First-principles data

With r2SCAN+rVV10, we obtain for the band of the O-H stretch of OH bonded to Ge (the higher in wavenumber of 2 such; one mode per cell) at the reacting site after the step O-H* + HfCl4 → O-HfCl3* + HCl on Ge(100)-(2×1), with one OH and one H on each dimer, and every OH on the same side of the row (1.3 nm² cell) (remark: the product may have lower forms) a harmonic vibrational frequency of 3769 1/cm, a band position with Morse anharmonic correction of 3582 1/cm and a harmonic frequency of the deuterated isotopologue (D replacing H) of 2744 1/cm. With r2SCAN, we obtain for a Bi–C defect pair (Bi_Si–C_i) in elemental silicon (charge +1, Cs symmetry, local vibrational mode: the 2nd highest of 3, mainly a stretch of Si-C) a harmonic frequency of 951 1/cm, a harmonic mode frequency ω (64-site supercell, Brillouin zone sampled at one point) of 947 1/cm, a harmonic frequency with ¹³C substituted for ¹²C at the defect C atom of 923 1/cm and a harmonic frequency with one ²⁸Si atom 1.74 Å from the defect's C replaced by ³⁰Si of 944 1/cm. Calculations on the band of the Al-O stretch of OH bonded to two Al (mixed with the motion of the slab's own bonds; 2 modes per cell) at the reacting site after the step O-H* + O-HfCl3* → (O)2HfCl2* + HCl (earlier: HfCl4 binds at O-H and loses Cl as HCl) on hydroxylated α-Al2O3(0001), with 15.3 bridging OH per nm² (1.4 nm² cell) with r2SCAN+rVV10 (remark: such values missed their lab check in r2SCAN+rVV10; the product may have lower forms; less sure, as it couples to atoms that were held) yield an intensity-weighted mean harmonic frequency of 670 1/cm. Calculations on a C–H defect pair (C_i–H_i) in 4H-carborundum (4H polytype, charge 0, Cs symmetry, local vibrational mode: the 2nd highest of 7, a bend or wag of H across its bond to C) with HSE06 at r2SCAN's lattice yield a harmonic frequency of 1475 1/cm. With HSE06 at r2SCAN's lattice, we obtain for a Si–Ta defect pair (Si_Hf–Ta_Hf) in monoclinic hafnium(IV) oxide (charge +1, C1 symmetry, local vibrational mode: the 2nd highest of 2, mainly a stretch of O-Si) (remark: its lab check passed, but had no case like this; may lie within the host's longitudinal optical band) a harmonic frequency of 870 1/cm. With HSE06 at r2SCAN's lattice, we obtain for Ga-site Si (Si_Ga) in monoclinic gallium sesquioxide (charge +1, at a 4-fold site of Ga, Cs symmetry, local vibrational mode: the 2nd highest of 4) (remark: its lab check passed, but had no case like this) a harmonic frequency of 896 1/cm. Calculations on the band of the symmetric C-H stretch of CH3 bonded to Si (3 modes per cell) at the reacting site after the step O-H* + SiMe3Cl → O-SiMe3* + HCl on amorphous SiO2 with 4.1 OH per nm² (1.5 nm² cell) with r2SCAN+rVV10 (remark: such values missed their lab check in r2SCAN+rVV10; one small patch, and a learned potential made the glass; the product may have lower forms) yield an intensity-weighted mean harmonic frequency of 2996 1/cm, a band position with Morse anharmonic correction of 2869 1/cm and a harmonic frequency of the deuterated isotopologue (D replacing H) of 2154 1/cm. Calculations on a Mg–H defect pair (Mg_Si–H_i) in beta-trisilicon tetranitride (charge 0, Cs symmetry, local vibrational mode: the 2nd highest of 3 found about its light atoms, a bend or wag of H across its bond to N) with RPBE at r2SCAN's lattice (remark: may lie within the host's longitudinal optical band) yield a harmonic frequency of 1125 1/cm. Calculations on gaseous CH2Br⁺ (singlet, cation of: bromomethyl radical) with ωB97X-D3(BJ) yield a mode 1 harmonic frequency (6 modes sorted low to high) of 911 1/cm, a mode 2 harmonic frequency (6 modes sorted low to high) of 982 1/cm, a mode 3 harmonic frequency (6 modes sorted low to high) of 1117 1/cm, a mode 4 harmonic frequency (6 modes sorted low to high) of 1464 1/cm, a mode 5 harmonic frequency (6 modes sorted low to high) of 3129 1/cm and a mode 6 harmonic frequency (6 modes sorted low to high) of 3265 1/cm.